First-principles data

Q: What does rev-vdW-DF2 give for Ta(HBr)(NH)Br₃(ads) → Ta(NH)Br₃(ads) + HBr(ads) on ε-TaN(101̄1) (N termination)?
A: The Ta-Br bond length in the transition state (breaking bond) is 3.64 angstrom, the TS imaginary mode frequency with a frozen slab (absolute value) is 28 cm^-1, the transition-state net Bader charge of the adsorbate is -1.10 e and the ZPE correction to the forward barrier is 0.02 eV.

Task: estimate the rev-vdW-DF2 result for Br atom transfer from adsorbed TaBr₃ to the Al-terminated Al₃Ta(110) surface, leaving TaBr₂*.
Answer: Ta-Br bond length in the transition state (breaking bond) 3.57 angstrom, TS imaginary mode frequency with a frozen slab (absolute value) 45 cm^-1, transition-state net Bader charge of the adsorbate -1.51 e and ZPE correction to the forward barrier -0.01 eV